Computed values

Calculations on a neutral Sb-on-Cu antisite in YCu2Sb2S2O4 (I4/mmm) (44-atom cell, from the pure elements) with HSE06+D3(BJ) (remark: doubtful: it includes the strain energy of another functional's geometry) yield a defect formation enthalpy ΔH_f of 0.45 eV.